First-principles data

LiBeBr$_3$ (lithium beryllium bromide) (P2$_1$/m, #11); r2SCAN+rVV10 shifted to the HSE06 gap; refractive index at long wavelengths 1.81; electronic permittivity 3.27; refractive index at 589 nm 1.84; birefringence at long wavelengths 0.023; birefringence at 589 nm 0.025; Abbe number 40
ordered Ni$_3$Ga$_{0.75}$Al$_{0.25}$ (P4/mmm, #123); r²SCAN; states at the Fermi level 0.52 per eV per atom
LaRhSbO (P4/nmm); r²SCAN; width of hyperbolic range 0.44 eV; mean interband ε2 from 800 to 2500 nm 6.8
Rb3TlW2S8 (P-3m1); r2SCAN+rVV10; mean Bader charge (Rb) 0.87 e; mean Bader charge (Tl) 0.65 e; mean Bader charge (W) 1.84 e; mean Bader charge (S) -0.87 e